DFT results

Task: estimate the r2SCAN+rVV10 result for tungsten molybdenum sulfide (W2MoS6) (P3m1).
Answer: calculated direct gap Eg^dir 1.56 eV and calculated SOC-corrected band gap 0.99 eV

Task: estimate the r2SCAN+rVV10 result for zirconium diselenide (R-3m).
Answer: formation energy per atom -1.56 eV/atom